DFT (PBEsol) run on rutile SnO2 in P42/mnm (remark: doubtful: two programs disagree under PBEsol) finished: extinction coefficient at 193 nm = 0.870